{"compound": "α-quartz SiO2", "space_group": "No. 154", "system": "Li(i) defect, charge state +1, C2 symmetry", "method": "DFT (r2SCAN)", "⟨d(Li–O)⟩ over 4 O neighbors of the defect Li [angstrom]": 1.957, "total spin magnetic moment [μ_B]": 0}